Simulation summary

- hexagonal Cr2AlC (0001) on a tetragonal CuBSe2 (110) substrate: r2SCAN+rVV10 (remark: this method failed a lab check: work of separation) interface separation energy 2.79 J m-2
- monoclinic TiS3 (001) on a cubic CaSe (100) substrate: r2SCAN+rVV10 interface separation energy 0.34 J m-2, closest atomic contact across the interface 3.25 Å, interface dipole Δ 0.24 eV
- hexagonal InGaO3 (0001) on an antifluorite Li2O (111) substrate: r2SCAN+rVV10 interface separation energy 0.57 J m-2, closest atomic contact across the interface 1.95 Å, interface dipole Δ 2.01 eV
- P63/mmc MgMoN2(10-12) on I4/mmm K2MgH4(001): r2SCAN+rVV10 interface separation energy 0.36 J m-2, closest atomic contact across the interface 2.93 Å, interface dipole Δ 1.07 eV
- P63/mmc Ti2GaN(0001) on Fm-3m Li2S(111): r2SCAN+rVV10 (remark: this method failed a lab check: work of separation) interface separation energy 1.02 J m-2
- Cu(111) on V-ended V3Si(001) (A15 structure): r2SCAN+rVV10 work of interfacial separation per unit area 3.37 J m-2, effective work of adhesion min(W_sep, 2γ_metal) 3.37 J m-2, Young contact angle θ_Y 35 deg, film–substrate separation 1.11 Å
- C2/m Ni3Sn4(001) on C2/m Gd3BiO3(100): r2SCAN+rVV10 (remark: this method failed a lab check: work of separation) interface separation energy 1.47 J m-2
- rhombohedral Bi4Se3 (0001) on a tetragonal HfO2 (101) substrate: r2SCAN+rVV10 (remark: this method failed a lab check: work of separation) interface separation energy 0.37 J m-2
- monoclinic Co2Al9 (101) on a rhombohedral PdCoO2 (01-12) substrate: r2SCAN+rVV10 interface separation energy 2.66 J m-2, closest atomic contact across the interface 1.80 Å, V_CPD -0.78 eV
- P42/mnm TaO2(100) on P-3m1 SrMg2As2(0001): r2SCAN+rVV10 (remark: this method failed a lab check: work of separation) interface separation energy 0.96 J m-2
- monoclinic NbSb2 (10-1) on a fcc Rh (111) substrate: r2SCAN+rVV10 interface separation energy 2.61 J m-2, closest atomic contact across the interface 2.45 Å, V_CPD -0.47 eV
- TiAl (101) coating on ruthenium diboride-type RuB2 (210): r2SCAN+rVV10 (remark: this method failed its lab check) work of interfacial separation per unit area 3.96 J m-2, effective work of adhesion min(W_sep, 2γ_metal) 3.96 J m-2, Young contact angle θ_Y 21 deg
- Pm-3m LaSn3(111) on P3m1 CuScS2(11-20): r2SCAN+rVV10 (remark: this method failed a lab check: work of separation) interface separation energy 0.86 J m-2
- tetragonal Nb5Te4 (100) on a monoclinic LuNbO4 (010) substrate: r2SCAN+rVV10 (remark: this method failed a lab check: work of separation) interface separation energy 0.25 J m-2
- Ir (111) coating on rock salt-type CaO (001): r2SCAN+rVV10 (remark: this method failed a lab check: a work of adhesion's change between two substrates) work of interfacial separation per unit area 1.08 J m-2, effective work of adhesion min(W_sep, 2γ_metal) 1.08 J m-2, Young contact angle θ_Y 129 deg
- ZrSi2-type HfGe2 (001) on an orthorhombic Ag3Sn (001) substrate: r2SCAN+rVV10 interface separation energy 1.59 J m-2, closest atomic contact across the interface 2.67 Å, V_CPD -0.03 eV
- rhombohedral YI3 (0001) on a hexagonal BN (0001) substrate: r2SCAN+rVV10 interface separation energy 0.24 J m-2, closest atomic contact across the interface 3.81 Å, interface dipole Δ 0.13 eV
- rhombohedral RbHoS2 (0001) on a rhombohedral CrGeTe3 (0001) substrate: r2SCAN+rVV10 interface separation energy 0.32 J m-2, closest atomic contact across the interface 3.75 Å, interface dipole Δ -3.02 eV
- Sr (001) coating on Mn5Si3-type Ti5Si3 (10−10): r2SCAN+rVV10 work of interfacial separation per unit area 1.73 J m-2, effective work of adhesion min(W_sep, 2γ_metal) 0.84 J m-2, Young contact angle θ_Y 0 deg, film–substrate separation 2.20 Å
- orthorhombic K2S3 (010) on a cubic SrO (100) substrate: r2SCAN+rVV10 interface separation energy 0.45 J m-2, closest atomic contact across the interface 2.69 Å, interface dipole Δ -0.41 eV
- Al (001) coating on FeB-type TiSi (001): r2SCAN+rVV10 (remark: this method failed its lab check) work of interfacial separation per unit area 2.33 J m-2, effective work of adhesion min(W_sep, 2γ_metal) 2.33 J m-2, Young contact angle θ_Y 18 deg
- tetragonal CuAlS2 (110) on a tetragonal HgCdTe2 (112) [zincblende (110)] substrate: r2SCAN+rVV10 interface separation energy 0.27 J m-2, closest atomic contact across the interface 2.48 Å, interface dipole Δ 0.63 eV
- fcc Au (100) on a tetragonal Cu2CdSnS4 (001) substrate: r2SCAN+rVV10 (remark: this method failed a lab check: work of separation) interface separation energy 0.97 J m-2
- AlB2-type YSi2 (11-20) on a tetragonal SrMoO4 (112) substrate: r2SCAN+rVV10 (remark: this method failed a lab check: work of separation) interface separation energy 0.67 J m-2